Computed values

HSE06 run on RaB2SnO6 (R-3, rhombohedral), phosphorus at the oxygen position, 1 in 18 finished: length of lattice vector a = 5.117 Å, cell parameter along the c axis = 18.52 Å, ⟨dNN⟩ at the dopant site = 1.908 Å, per-atom volume change ΔV/V0 = 4.900 %
PBEsol run on Y2Fe3Si (P63/mmc), Gd substituting for Y, 1 in 12 finished: length of lattice vector a = 5.096 Å, cell parameter along the c axis = 8.145 Å, average distance from the dopant site to its 16 nearest neighbors = 3.000 Å, per-atom volume change ΔV/V0 = 0.014 %
r2SCAN run on Sc3Ag3InSe8 (R-3m, rhombohedral) finished: length of lattice vector a = 7.821 Å, cell parameter along the c axis = 19.59 Å
PBEsol run on NbW, (111)-oriented film, about 7 Å thick finished: length of lattice vector a = 4.526 Å, mean nearest-neighbour distance = 2.655 Å, height difference Δz between the highest and lowest atoms = 6.181 Å